Computed values

| compound | symmetry | case | theory | result | measured |
|---|---|---|---|---|---|
| NiVO3F | P2_1/m, #11 | - | PBE+U | unit-cell parameter a 4.719 Å; lattice parameter b 5.801 Å; unit-cell edge length c 4.721 Å; lattice angle β of the conventional cell 91.00 degrees | - |
| Ru2RhNiAl4 | R-3m, #166 | -2% uniaxial deformation along [0001] | DFT (PBE) | unit-cell parameter a 4.226 Å; unit-cell edge length c 20.18 Å; calculated density 7.529 g/cm3; average distance from each atom to its closest neighbor 2.497 Å; minimum first-shell distance around Rh 2.525 Å; largest Rh–ligand distance in the first coordination shell 2.586 Å | - |
| ordered Sc0.5In0.5N | Pmm2, #25 | (001) biaxial strain, ε = +1.5% | DFT (PBEsol) | unit-cell parameter a 3.286 Å; lattice parameter b 4.655 Å; unit-cell edge length c 9.543 Å; calculated density 6.409 g/cm3; average distance from each atom to its closest neighbor 2.262 Å; minimum first-shell distance around N 2.211 Å | - |
| Ta3CoGa2C | Fd-3m, #227 | - | DFT (PBE) | unit-cell parameter a 11.59 Å | - |
| Li2MgMnPd4 | R-3m, #166 | - | DFT (PBEsol) | unit-cell parameter a 4.279 Å; unit-cell edge length c 21.00 Å; calculated density 7.760 g/cm3; average distance from each atom to its closest neighbor 2.587 Å; minimum first-shell distance around Mg 2.634 Å; largest Mg–ligand distance in the first coordination shell 2.655 Å | - |
| ordered Hf0.25Zr0.75Se2 | P-3m1, #164 | (0001) biaxial strain, ε = +1.6% | PBE+D3(BJ) | unit-cell parameter a 7.588 Å; unit-cell edge length c 6.007 Å; calculated density 6.008 g/cm3; average distance from each atom to its closest neighbor 2.687 Å; minimum first-shell distance around Hf 2.681 Å; largest Hf–ligand distance in the first coordination shell 2.681 Å | - |
| InSbS4 | Cmmm, #65 | at a pressure of 4 GPa | DFT (PBEsol) | unit-cell parameter a 8.171 Å; lattice parameter b 8.497 Å; unit-cell edge length c 3.823 Å; calculated density 4.565 g/cm3; average distance from each atom to its closest neighbor 2.494 Å; minimum first-shell distance around S 2.476 Å | - |
| Sn5Ge | F222, #22 | - | DFT (PBEsol) | unit-cell parameter a 3.114 Å; lattice parameter b 8.060 Å; unit-cell edge length c 24.32 Å; calculated density 7.249 g/cm3; average distance from each atom to its closest neighbor 2.925 Å; minimum first-shell distance around Ge 2.841 Å | - |
| HfNb3N4 | Pmm2 | - | DFT (PBEsol) | unit-cell parameter a 2.991 Å; lattice parameter b 5.483 Å; unit-cell edge length c 5.188 Å; calculated density 10.02 g/cm3; average distance from each atom to its closest neighbor 2.194 Å; minimum first-shell distance around N 2.181 Å | - |
| MgZnO2 | P3m1 | - | DFT-LDA | unit-cell parameter a 3.227 Å; unit-cell edge length c 15.26 Å; calculated density 4.405 g/cm3; average distance from each atom to its closest neighbor 1.951 Å; minimum first-shell distance around Zn 1.953 Å; largest Zn–ligand distance in the first coordination shell 1.969 Å | - |
| TiCoCu2 | Pmmm, #47 | +1.5% uniaxial deformation along [100] | DFT (PBE) | unit-cell parameter a 2.631 Å; lattice parameter b 3.905 Å; unit-cell edge length c 4.896 Å; calculated density 7.720 g/cm3; average distance from each atom to its closest neighbor 2.402 Å; minimum first-shell distance around Co 2.448 Å | - |
| BaPbSn2O6 | P4/mmm, #123 | - | DFT (PBE) | unit-cell parameter a 4.159 Å; unit-cell edge length c 8.308 Å; calculated density 7.833 g/cm3; average distance from each atom to its closest neighbor 2.244 Å | - |
| WS2 | - | 2D form, uniaxial strain εxx = +3%, x ∥ shortest lattice vector | DFT (PBE) | unit-cell parameter a 3.296 Å; lattice parameter b 5.700 Å; average distance from each atom to its closest neighbor 2.437 Å; height difference Δz between the highest and lowest atoms 3.457 Å; minimum first-shell distance around W 2.413 Å; largest W–ligand distance in the first coordination shell 2.798 Å | - |
| ScHfMo2Ga2 | Amm2, #38 | -3% uniaxial deformation along [010] | DFT (PBEsol) | unit-cell parameter a 8.713 Å; lattice parameter b 5.074 Å; unit-cell edge length c 9.194 Å; calculated density 9.066 g/cm3; average distance from each atom to its closest neighbor 2.687 Å; minimum first-shell distance around Mo 2.433 Å | - |
| WTi3Si3Ge | Pm | -1.2% biaxial strain in the (001) plane | r2SCAN meta-GGA | unit-cell parameter a 4.834 Å; lattice parameter b 2.982 Å; unit-cell edge length c 8.216 Å; calculated density 6.791 g/cm3; average distance from each atom to its closest neighbor 2.619 Å; minimum first-shell distance around Si 2.591 Å | - |
| WReO6 | Pmma, #51 | +3% uniaxial deformation along [100] | DFT (PBEsol) | unit-cell parameter a 5.493 Å; lattice parameter b 3.770 Å; unit-cell edge length c 10.46 Å; calculated density 7.144 g/cm3; average distance from each atom to its closest neighbor 1.883 Å; minimum first-shell distance around W 1.885 Å | - |
| Sc2InN3 | Immm, #71 | (001) biaxial strain, ε = +2.4% | DFT (PBEsol) | unit-cell parameter a 3.297 Å; lattice parameter b 4.648 Å; unit-cell edge length c 9.460 Å; calculated density 5.652 g/cm3; average distance from each atom to its closest neighbor 2.248 Å; minimum first-shell distance around N 2.219 Å | - |
| ordered Mo0.5W0.5O3 | Amm2, #38 | - | DFT (PBEsol) | unit-cell parameter a 7.393 Å; lattice parameter b 5.486 Å; unit-cell edge length c 5.517 Å; calculated density 5.578 g/cm3; average distance from each atom to its closest neighbor 1.789 Å; minimum first-shell distance around Mo 1.736 Å | - |
| 4H-Cu | P6_3/mmc, #194 | - | r2SCAN meta-GGA | unit-cell parameter a 2.526 Å; unit-cell edge length c 8.312 Å; calculated density 9.193 g/cm3; average distance from each atom to its closest neighbor 2.526 Å; shortest Cu–X distance (X any atom) 2.526 Å | Cu (phase not stated): density 9 g/cm³ (20 K) |
| Zn5C2Te | P-62m, #189 | (0001) biaxial strain, ε = -1% | DFT (PBE) | unit-cell parameter a 6.321 Å; unit-cell edge length c 3.882 Å; calculated density 5.916 g/cm3; average distance from each atom to its closest neighbor 2.109 Å; minimum first-shell distance around Zn 1.941 Å; largest Zn–ligand distance in the first coordination shell 2.055 Å | - |
| FeCoB2 | Pmn21 | -0.75% biaxial strain in the (001) plane | DFT (PBE) | unit-cell parameter a 2.968 Å; lattice parameter b 5.277 Å; unit-cell edge length c 3.984 Å; calculated density 7.258 g/cm3; average distance from each atom to its closest neighbor 1.957 Å; minimum first-shell distance around B 1.804 Å | - |
| MnNi3O4 | P2/m | - | DFT (PBEsol) | unit-cell parameter a 2.974 Å; lattice parameter b 5.872 Å; unit-cell edge length c 4.162 Å; calculated density 6.741 g/cm3; average distance from each atom to its closest neighbor 2.075 Å; lattice angle β of the conventional cell 90.21 degrees | - |
| Sr2TiSnO6 | Fm-3m, #225 | at a pressure of 6 GPa | DFT (PBE) | unit-cell parameter a 7.959 Å; calculated density 5.768 g/cm3; average distance from each atom to its closest neighbor 2.126 Å; minimum first-shell distance around O 1.942 Å; largest O–ligand distance in the first coordination shell 2.037 Å; volume strain εV -3.500 % | - |
| SnSi11 | C222, #21 | (001) biaxial strain, ε = -1.5% | r2SCAN meta-GGA | unit-cell parameter a 2.676 Å; lattice parameter b 6.754 Å; unit-cell edge length c 21.17 Å; calculated density 3.712 g/cm3; average distance from each atom to its closest neighbor 2.478 Å; minimum first-shell distance around Sn 2.676 Å | - |
| Fe3Nb3Si5Ge | Immm, #71 | - | DFT (PBE) | unit-cell parameter a 5.104 Å; lattice parameter b 7.610 Å; unit-cell edge length c 16.63 Å | - |
| Eu3Ni6Al2 | Im-3m, #229 | - | PBE+U | unit-cell parameter a 9.117 Å | - |
| Ba2LaTaO6 | R-3 | - | DFT (PBE) | unit-cell parameter a 6.186 Å; unit-cell edge length c 14.89 Å; calculated density 6.968 g/cm3; average distance from each atom to its closest neighbor 2.196 Å; minimum first-shell distance around Ta 2.018 Å; largest Ta–ligand distance in the first coordination shell 2.018 Å | - |
| In2WO6 | P4_2/mnm, #136 | (001) biaxial strain, ε = +1% | DFT (PBE) | unit-cell parameter a 4.926 Å; unit-cell edge length c 9.585 Å; calculated density 7.275 g/cm3; average distance from each atom to its closest neighbor 1.995 Å; minimum first-shell distance around W 1.932 Å; largest W–ligand distance in the first coordination shell 1.963 Å | - |
| ordered In0.5Al0.5GaAsBi | Pm, #6 | - | DFT (PBEsol) | unit-cell parameter a 7.064 Å; lattice parameter b 4.306 Å; unit-cell edge length c 7.459 Å; calculated density 6.214 g/cm3; average distance from each atom to its closest neighbor 2.556 Å; lattice angle β of the conventional cell 90.15 degrees | - |
| ordered Mg0.6Cd0.4O | Immm, #71 | (001) biaxial strain, ε = +2% | DFT (PBEsol) | unit-cell parameter a 3.150 Å; lattice parameter b 4.526 Å; unit-cell edge length c 15.64 Å; calculated density 5.627 g/cm3; average distance from each atom to its closest neighbor 2.160 Å; minimum first-shell distance around Cd 2.270 Å | - |
| HfTaS2Se2 | Pm, #6 | - | PBE+D3(BJ) | unit-cell parameter a 5.930 Å; lattice parameter b 3.501 Å; unit-cell edge length c 6.089 Å; calculated density 7.638 g/cm3; average distance from each atom to its closest neighbor 2.526 Å; lattice angle β of the conventional cell 90.14 degrees | - |
| RhCo11 | Pmm2, #25 | at a pressure of 15 GPa | DFT (PBEsol) | unit-cell parameter a 2.448 Å; lattice parameter b 11.75 Å; unit-cell edge length c 4.215 Å; calculated density 10.29 g/cm3; average distance from each atom to its closest neighbor 2.386 Å; minimum first-shell distance around Co 2.366 Å | - |